Simulation summary

PBEsol+DMFT predicts that a substitutional Hf impurity at the Ti site (site 2 of 2) in orthorhombic TiTaRu2 (space group #65) (1 in every 6 substituted) has a largest long-lived d-shell local moment in the paramagnetic state of 0.120 μB and a maximum short-time (τ = 0) d-shell moment of 1.565 μB.